Q: What does RPBE//r2SCAN+rVV10 give for the etch step (*O)Si(CH3)3 + FNO(g) → (*O)SiF(CH3)2 + CH3(NO)(g) (FNO replacing CH3) on trimethylsilyl-passivated SiO2 (101) surface (α-cristobalite model) with 2.4 ≡Si-O-SiMe3 and 2.4 OH per nm² (surface area of 1.63 nm² per cell) (remark: r2SCAN+rVV10 missed its lab check on barriers; a lower path may exist; a structure isn't fully relaxed)?
A: The activation energy of the reverse reaction, measured from the adsorbed products is 3.42 eV.

Q: What does RPBE//r2SCAN+rVV10 give for the reaction SiH2(g) + Cl* → SiH2Cl* (insertion in a surface bond) at a surface Si atom that is rebonded to a step on Cl-covered Si(001)-2×1 with rebonded SB steps (4.73 nm² cell) (remark: not checked against measurements; a higher saddle may lie on the way; other bonds change too; the product isn't quite the equation's)?
A: The reverse activation barrier Ea(rev) is 0.72 eV.

Task: estimate the HSE06 hybrid DFT result for a near-interface Si dangling bond with two Si and one O back-bonds at SiO2 on Si-strained Si0.75Ge0.25(001) (0.7 Å into the Si0.75Ge0.25 from interface 2, total charge 0, reaction: Si-H + H′2 → Si-H′ + HH′) (remark: one path at one site in one model; the products have a lower arrangement; this method missed its lab check).
Answer: backward barrier 1.41 eV and reaction energy (negative = exothermic) 0.04 eV

Task: estimate the HSE06-D3(BJ)//r2SCAN+rVV10 result for the etch step (*N)2(*NH)SiBr + HF(g) + H2O(g) → (*N)2SiBrF···*NH2 + H2O(g) (HF adding across the Si-N back bond (to *NH), with H2O as the proton's relay) on (0001)-oriented β-Si3N4 covered by NH2 and NH species at respective areal densities of 6.0 and 6.0 per nm² (simulation cell of 1.50 nm²) (remark: r2SCAN+rVV10 missed its lab check on barriers; other bonds change too; the product isn't quite the equation's).
Answer: activation energy of the reverse reaction starting from the adsorbed products 2.19 eV

Q: What does r2SCAN meta-GGA give for a Si dangling bond (backed by three O) near the interface of SiO2 on Si(001) (model 2) (2.6 Å into the amorphous SiO2 from interface 1, total charge +1, reaction: Si-H + H on an anion → bare Si + H2) (remark: one path at one site in one model; the same calculation in HSE06 missed its lab check)?
A: The backward barrier is 0.23 eV.

Task: estimate the ωB97M-V//r2SCAN+rVV10 result for the reaction O-H* + ZrCp(NMe2)3 → O-Zr(C5H5)(NMe2)2* + HNMe2 (first ligand exchange) on non-crystalline HfO2 with 6.7 surface OH per nm² (A = 1.19 nm² per surface cell) (remark: r2SCAN+rVV10 missed its lab check on barriers; a barrierless path may exist; one patch of a glass that a learned potential made; other bonds change too).
Answer: reverse reaction barrier relative to the adsorbed product state 0.77 eV and overall reaction barrier, maximum energy rise from any state to a subsequent state, including product desorption 0.69 eV

Q: What does HSE06 hybrid DFT give for an O vacancy near the interface of HfSiO4 on Si(001) (0.4 Å into the amorphous HfSiO4 from interface 1, the upper (001) face of Si against HfSiO4, total charge +1, reaction: H in the O vacancy → the vacancy + H on a nearby anion) (remark: one path at one site in one model; the products have a lower arrangement; not checked against measurements)?
A: The backward barrier is 0.41 eV and the reaction energy (negative = exothermic) is 1.48 eV.